DFT results

Compound	Symmetry	Case	Method	Remark	Result
B1 Li1 Mg1 N2(100)	I-4m2	7.6-Å-thick slab	HSE	-	calculated band gap 3.59 eV
Ga2 Nb1 W5	P-4m2	-	LAK	doubtful: it includes the strain energy of another functional's geometry	E_form -0.01 eV/atom
Ba8 Ca1(100)	I4/mmm	6.4-Å-thick slab	HSE12s	doubtful: it includes the strain energy of another functional's geometry	γ_surf 0.36 J/m²
Co1 Si1 Ti1	P31m	-	HSE	-	near-Fermi-level density of states (DOS, window half-width ≈ 0.4 eV) 0.330 states/eV per atom
6H-perovskite NaBa3Ru2O9	-	-	r²SCAN	not the ground state	calculated maximum bandgap in the neighbourhood of the Fermi energy 0.641 eV; calculated E_LUMO − E_HOMO 0.000 eV
Al5 Mo1 Ru6	Immm	-	HSE	doubtful: it includes the strain energy of another functional's geometry	E_form -0.79 eV/atom
ZnAs2	P21/c	Au substituting for Zn (site 1 of 2), 1 in 16	N12	doubtful: it includes the strain energy of another functional's geometry	substitution energy 0.86 eV
strontium metavanadate (SrV2O6)	C2/m	(010) surface, 7.3-Å-thick slab	r²SCAN+D3(BJ)	-	ionization potential (IP) 6.57 eV
Cd7 S4 Se3	R3m	neutral Se vacancy defect (site 3 of 3), supercell size: 42 atoms	GGA-PBEsol	-	mean radial displacement of the defect's first coordination shell (positive outward) -0.524 Å; largest displacement of a host atom 0.771 Å
CoAg2Cu	P3m1	Pd substituting for Cu (next to 3 Ag and 9 Cu), 11.1% Pd	GGA-PBEsol	-	near-Fermi-level density of states (DOS, window half-width ≈ 0.4 eV) 0.603 states/eV per atom; degree of spin polarisation around E_F -49.18 %; M_tot per cell 15.03 μ_B; largest local spin magnetic moment μ_spin 1.766 μ_B
Al3 Ir2	P-3m1	neutral Ir vacancy defect, in the aluminum-rich limit, using a cell of 45 atoms	optB88-vdW	doubtful: it includes the strain energy of another functional's geometry	energy of formation -0.45 eV
As3 Ga3 Sc10	P-62m	Ge atom occupying a Ga lattice site, substitution level 1/6	GGA-PBEsol	-	substitution energy -0.90 eV